Calculated properties

IrPt [P4/mmm] by DFT (PBE) => electronic density of states near the Fermi level (within about 0.4 eV) 1.373 states/eV per atom, Drude ħω_p (rms average over x, y and z) 8.326 eV, free-carrier plasma energy in the ab plane 8.130 eV, intraband plasma energy for polarisation parallel to the c axis 8.706 eV, orientationally averaged ρλ figure of merit 4.037 10⁻¹⁶ Ω m², basal-plane ρλ 4.269 10⁻¹⁶ Ω m²
umangite (Cu3Se2), substitutional Cl impurity at the Se site, 12.5% Cl by WC => electronic density of states near the Fermi level (within about 0.4 eV) 0.485 states/eV per atom
TiTaCN [R3m], P substituting for N, 25% P by DFT (PBE) => electronic density of states near the Fermi level (within about 0.4 eV) 0.332 states/eV per atom
tetragonal Si2CGe [P-4m2] by GFN1-xTB (tight binding) => electronic density of states near the Fermi level (within about 0.4 eV) 0.105 states/eV per atom
monoclinic In5AlN2Sb4 [Pm], neutral Sb vacancy defect (site 1 of 4), 24-atom cell by r2SCAN meta-GGA => electronic density of states near the Fermi level (within about 0.4 eV) 0.225 states/eV per atom
hexagonal Mg2Sc [P6_3/mmc], substitutional Al impurity at the Mg site, 25% Al by r2SCAN meta-GGA => electronic density of states near the Fermi level (within about 0.4 eV) 0.869 states/eV per atom
TaWS4, substitutional vanadium impurity at the Ta site in a sheet, 1 in 6 by DFT (PBE) => electronic density of states near the Fermi level (within about 0.4 eV) 0.394 states/eV per atom
D023 ZrAl3, substitutional Pb impurity at the Al site (site 1 of 3), 1 in 30 by DFT (PBEsol) => electronic density of states near the Fermi level (within about 0.4 eV) 0.278 states/eV per atom
hcp Co [P6_3/mmc] by DFT (PBEsol) => electronic density of states near the Fermi level (within about 0.4 eV) 0.962 states/eV per atom, DOS spin polarization near E_F -48.19 %, largest atomic spin magnetic moment 1.655 μB [experiment: ordered moment = 1.72 μB (for Co, 0 K, neutron diffraction)]
monoclinic Ti2IrNiSi2 [P2_1/m] by revPBE => electronic density of states near the Fermi level (within about 0.4 eV) 0.671 states/eV per atom
Hf2CO [R-3m], neutral N interstitial, 28-atom cell by r2SCAN meta-GGA => electronic density of states near the Fermi level (within about 0.4 eV) 0.213 states/eV per atom
MAX-phase Ti2GaC, substitutional B impurity at the C site, 25% B by revTPSS => electronic density of states near the Fermi level (within about 0.4 eV) 0.453 states/eV per atom
TaHf5CN5 [P3m1], P substituting for C, 1 in 4 by DFT (PBE) (remark: doubtful: the cells may differ in a second way, such as a distortion that only some of them made, so their differences needn't come from the stated change) => electronic density of states near the Fermi level (within about 0.4 eV) 0.273 states/eV per atom
monoclinic Pt3PdGe2Si2 [Pm], substitutional As impurity at the Si site (next to 1 Pd and 5 Pt), 25% As by DFT (PBEsol) => electronic density of states near the Fermi level (within about 0.4 eV) 0.297 states/eV per atom
Al [Fm-3m], neutral Al vacancy, 27-atom cell by AM05 (remark: doubtful: the k-mesh, or the interpolation on it, may be too coarse) => electronic density of states near the Fermi level (within about 0.4 eV) 0.370 states/eV per atom
orthorhombic Co7Cu3 [Amm2] by DFT (PBE) => electronic density of states near the Fermi level (within about 0.4 eV) 0.881 states/eV per atom, DOS spin polarization near E_F -58.67 %, largest atomic spin magnetic moment 1.620 μB
trigonal CoSe [P-3m1], substitutional Fe impurity at the Co site, 1 in 18 by DFT-LDA (remark: doubtful) => electronic density of states near the Fermi level (within about 0.4 eV) 0.954 states/eV per atom
orthorhombic Zr2Pt2SiGe3 [Pmm2] by DFT (PBE) => electronic density of states near the Fermi level (within about 0.4 eV) 0.497 states/eV per atom
monoclinic PtAuSn8 [C2] by r2SCAN meta-GGA => electronic density of states near the Fermi level (within about 0.4 eV) 0.382 states/eV per atom
orthorhombic V2RuCoSi2 [Pmn2_1] by DFT (PBE) => electronic density of states near the Fermi level (within about 0.4 eV) 0.917 states/eV per atom
monoclinic ordered W0.5Mo0.5Si2 [C2/m], neutral Mo antisite on the W site, 36-atom cell by DFT (PBEsol) => electronic density of states near the Fermi level (within about 0.4 eV) 0.121 states/eV per atom
delta-TiH2 [Fm-3m] by WC => electronic density of states near the Fermi level (within about 0.4 eV) 0.469 states/eV per atom
trigonal TaMoS2Se2 [P3m1], substitutional Cl impurity at the S site (next to 3 Ta), 1 in 8 by vdW-DF-C09 => electronic density of states near the Fermi level (within about 0.4 eV) 0.255 states/eV per atom
RhO2 [P42/mnm], neutral H interstitial, 24-atom cell by r2SCAN meta-GGA => electronic density of states near the Fermi level (within about 0.4 eV) 0.527 states/eV per atom
HfSc3N4 [Pm-3m] by r2SCAN meta-GGA (remark: doubtful) => electronic density of states near the Fermi level (within about 0.4 eV) 0.141 states/eV per atom
trigonal SnSi5C3Ge3 [P3m1], substitutional Al impurity at the Si site (site 1 of 5), 20% Al by DFT (PBE) => electronic density of states near the Fermi level (within about 0.4 eV) 0.162 states/eV per atom
LuPd3 [Pm-3m] by r2SCAN meta-GGA (remark: doubtful) => electronic density of states near the Fermi level (within about 0.4 eV) 0.445 states/eV per atom
tetragonal ZrTi3NbN5 [I4mm] by LDA (VWN) => electronic density of states near the Fermi level (within about 0.4 eV) 0.415 states/eV per atom
orthorhombic TaWMoP3 [Amm2], neutral P vacancy defect (next to 4 Ta and 2 W), 30-atom cell by DFT (PBEsol) => electronic density of states near the Fermi level (within about 0.4 eV) 0.466 states/eV per atom
orthorhombic MoPt2Si3 [Pmc2_1] by DFT (PBE) => electronic density of states near the Fermi level (within about 0.4 eV) 0.212 states/eV per atom
hexagonal FePtSb [P-62m] by DFT (PBEsol) => electronic density of states near the Fermi level (within about 0.4 eV) 1.145 states/eV per atom, DOS spin polarization near E_F -61.11 %, largest atomic spin magnetic moment 2.582 μB
FeCoPtNi [Pmmm], under -1% of biaxial strain in the (001) plane ({001} on the underlying tetragonal axes) by DFT (PBEsol) => electronic density of states near the Fermi level (within about 0.4 eV) 0.840 states/eV per atom, DOS spin polarization near E_F -42.37 %, largest atomic spin magnetic moment 2.862 μB